1. gaseous SnHEt3, name: triethylhydridotin: ωB97X-D3(BJ) zero-point vibrational energy (ZPVE) 5.526 eV
2. gaseous Se(SiH3)Cl, name: chloro(silyl)selenium: ωB97X-D3(BJ) zero-point vibrational energy (ZPVE) 0.741 eV, harmonic frequency of the softest vibrational mode 117 cm⁻¹, highest vibrational frequency in the harmonic approximation 2285 cm⁻¹
3. gaseous BMe2(NCO), name: (isocyanato)dimethylborane: ωB97X-D3(BJ) zero-point vibrational energy (ZPVE) 2.488 eV
4. gaseous Ta(NtBu)F3, name: (tert-butylimido)trifluorotantalum: ωB97X-D3(BJ) zero-point vibrational energy (ZPVE) 3.641 eV